Computed values

Within optB86b-vdW, the Ag2Ba2Ca3 (001) surface (#12) (8.8 Å thick) is found to have a calculated band gap of 0.0 eV.
Fe substituting for Cr (site 3 of 7) in Mo3Cr13 (Amm2) (1 in 26) was studied in DFT (PBEsol), where its density of states within about 0.4 eV of the Fermi level equals 0.872 states/eV per atom, its spin polarisation near the Fermi level equals 4.60 %, its net spin moment of the cell equals 2.297 μB and its largest spin moment on one atom equals 1.687 μB.
Ag substituting for Ni in ilmenite NiTiO3 (R-3) (1 in 8) was studied in DFT (PBEsol) (remark: not the ground state), where its calculated widest gap near the Fermi level equals 0.728 eV and its calculated gap between filled and empty levels equals 0.000 eV.
Within r2SCAN meta-GGA, the AsGa2InN2 (11-20) surface (#156) (7.1 Å thick) is found to have an electron affinity of 4.4 eV.
Within DFT-LDA, phosphorus incorporated on the carbon sublattice (PC) in CCr2 (#166) (P doping level: 25%) is found to have a density of states within about 0.4 eV of the Fermi level of 0.792 states/eV per atom.
Within r²SCAN+D3(BJ), a neutral interstitial boron atom (B_{i}) in BiCLa2Mg (#123) (40-atom cell, μ_i = μ_i(pure element)) (remark: doubtful: it includes the strain energy of another functional's geometry) is found to have a defect formation energy of 2.2 eV.
Within HSE06 hybrid DFT, the ordered InP0.5Sb0.5 (001) surface (#11) (10.8 Å thick) is found to have a density of states within about 0.2 eV of the Fermi level of 0.315 states/eV per atom.
Within r2SCAN meta-GGA, SiW2 (#162) is found to have an energy of formation of 0.6 eV per atom.
Within r2SCAN meta-GGA, a neutral interstitial fluorine atom (F_{i}) in MoO3 (#52) (calculated in a cell of 32 atoms) (remark: doubtful) is found to have a net spin moment of the cell of 0.334 μB and a largest spin moment on one atom of 0.045 μB.
Within rMS-RPBEl, the (10-11) surface of trigonal BaSi2 (P-3m1) (11.6 Å film) is found to have a work function of 2.8 eV.
Within DFT (PBEsol), the HfRb4Te4 (110) surface (#121) (5.2 Å thick) is found to have an electron affinity of 2.0 eV.
Within r2SCAN meta-GGA, Ag2Au6Mn (#12) is found to have an energy of formation of -0.1 eV per atom.
Within HSE06 hybrid DFT, Bi substituting for Ge in GeSi11 (C222) (1 in 4) is found to have a calculated widest gap near the Fermi level of 0.896 eV and a calculated gap between filled and empty levels of 0.000 eV.
Within DFT (PBEsol), Ag3As2K3 (#166) is found to have an elastic constant C44 of 12.44 GPa, a Poisson's ratio (Hill average) of 0.303, a longitudinal speed of sound in a polycrystal of 3.063 km/s, a transverse speed of sound in a polycrystal of 1.627 km/s and an elastic Debye temperature of 180.9 K.
Within HSE06 hybrid DFT, the (010) surface of Sc6Te2Se (C2/m) (3.8 Å film) (remark: doubtful) is found to have a calculated band gap of 0.2 eV.
Within r²SCAN+SOC, S2Sc2Se (#71) is found to have a hole mass (harmonic mean over directions) of 0.358 m_e.